1. TaNbAs2 in Imm2, +1% biaxial strain in the (001) plane: DFT-r2SCAN softest optical mode frequency at q = 0 (negative if unstable) 129.7 cm-1
2. Ag2CuSn in Pm, No. 6: MACE-MPA-0 (machine-learned potential) softest optical mode frequency at q = 0 (negative if unstable) 49.16 cm-1
3. CaH2O2, sheet, under an in-plane biaxial strain of -3%: DFT-r2SCAN softest optical mode frequency at q = 0 (negative if unstable) 249.3 cm-1
4. Fe2CoNi in I4/mmm, No. 139: MACE-MPA-0 (machine-learned potential) softest optical mode frequency at q = 0 (negative if unstable) 142.6 cm-1
5. WMo2 in P-3m1, No. 164, +3.6% biaxial (0001) strain at constant perpendicular cell length: DFT-PBEsol softest optical mode frequency at q = 0 (negative if unstable) 157.9 cm-1
6. ordered HgSe0.5Te0.5 in P3m1, No. 156, +3% strain applied along the [11-20] axis: DFT-r2SCAN softest optical mode frequency at q = 0 (negative if unstable) 15.40 cm-1
7. ordered W0.5Mo0.5O3 in P4mm, No. 99, 4.5 GPa: DFT-PBE (remark: doubtful) softest optical mode frequency at q = 0 (negative if unstable) -259.1 cm-1
8. InAlAsSb in P3m1, No. 156: MACE-MPA-0 (machine-learned potential) softest optical mode frequency at q = 0 (negative if unstable) 49.60 cm-1
9. W3Mo4 in R-3m: PET-OMat-S (machine-learned potential) softest optical mode frequency at q = 0 (negative if unstable) 28.63 cm-1
10. xenotime yttrium phosphate: DFT-PBEsol softest optical mode frequency at q = 0 (negative if unstable) 112.2 cm-1, average high-frequency dielectric constant 3.349, n∞ (orientational average) 1.830, birefringence Δn (ne − no) 0.111; vs expt.: refractive index = 1.72, size of the birefringence = 0.096 (xenotime)
11. Fe2Co2PtNi in P4mm: EAM (force field) softest optical mode frequency at q = 0 (negative if unstable) 108.3 cm-1
12. VAlB4 in Pmmm, on the lattice of TaAlB4: MACE-MPA-0 (machine-learned potential) softest optical mode frequency at q = 0 (negative if unstable) 109.5 cm-1
13. ZrHf2TaSi8 in C222, No. 21: PET-OMat-S (machine-learned potential) softest optical mode frequency at q = 0 (negative if unstable) 92.53 cm-1
14. 4H-germanium carbide in P63mc, No. 186, -1% isotropic strain within the (0001) plane: MACE-MPA-0 (machine-learned potential) softest optical mode frequency at q = 0 (negative if unstable) 105.9 cm-1
15. Li3SbO4 in P-43m: DFT (LDA) softest optical mode frequency at q = 0 (negative if unstable) -176.8 cm-1
16. WSSe, sheet: SCAN softest optical mode frequency at q = 0 (negative if unstable) 205.7 cm-1
17. Ge3Si in P-6m2, -1.5% uniaxial strain along [0001]: DFT (LDA) softest optical mode frequency at q = 0 (negative if unstable) 48.85 cm-1
18. ordered Ge0.5Si0.5O2 in Cmmm, No. 65, +1% isotropic strain within the (001) plane: DFT-PBEsol softest optical mode frequency at q = 0 (negative if unstable) 178.7 cm-1
19. Sn3SSe2 in Immm, No. 71: PET-OMat-S (machine-learned potential) softest optical mode frequency at q = 0 (negative if unstable) -74.21 cm-1
20. IrPtCu2Al8 in C222, No. 21: MACE-MPA-0 (machine-learned potential) softest optical mode frequency at q = 0 (negative if unstable) 65.97 cm-1
21. rhombohedral germanium telluride: PET-MAD-S 1.6 (machine-learned potential) softest optical mode frequency at q = 0 (negative if unstable) 111.8 cm-1
22. Al2NP in P3m1, No. 156, -2.4% strain applied along the [1-100] axis: DFT-PBE (remark: doubtful: the k-mesh, or the interpolation on it, may be too coarse) softest optical mode frequency at q = 0 (negative if unstable) 147.9 cm-1
23. ordered HgS0.5Te0.5 in R3m, No. 160, constrained to the Cd2STe lattice: DFT-PBEsol softest optical mode frequency at q = 0 (negative if unstable) 17.03 cm-1
24. WB4 (tungsten tetraboride) in Immm, No. 71, -0.75% isotropic strain within the (001) plane: DFT-PBEsol softest optical mode frequency at q = 0 (negative if unstable) 329.0 cm-1
25. Janus SnSSe, -1.5% isotropic strain within the (0001) plane: DFT (LDA) softest optical mode frequency at q = 0 (negative if unstable) 150.3 cm-1
26. Fe5Pd in P-3m1: MACE-MPA-0 (machine-learned potential) softest optical mode frequency at q = 0 (negative if unstable) 38.27 cm-1
27. Ca2SnO4 (calcium orthostannate) in Pbam, No. 55, uniaxial ε_[001] = -1.5%, ε⊥ = 0: DFT-PBE softest optical mode frequency at q = 0 (negative if unstable) 101.1 cm-1
28. PbGeSi14 in P-4m2, No. 115: GFN1-xTB (tight binding) softest optical mode frequency at q = 0 (negative if unstable) 54.76 cm-1
29. 2H-copper indium oxide in P63/mmc, No. 194, under +2.4% shear between [11-20] and [0001]: DFT-r2SCAN softest optical mode frequency at q = 0 (negative if unstable) 37.71 cm-1
30. HfScW2Mo2 in Imm2, No. 44: PET-MAD-S 1.6 (machine-learned potential) softest optical mode frequency at q = 0 (negative if unstable) 131.7 cm-1
31. LiAlTe2 (lithium aluminum telluride) in R-3m, No. 166: PET-OMat-S (machine-learned potential) softest optical mode frequency at q = 0 (negative if unstable) 58.14 cm-1
32. BN (boron nitride), sheet: PBEsol+D3 softest optical mode frequency at q = 0 (negative if unstable) 799.4 cm-1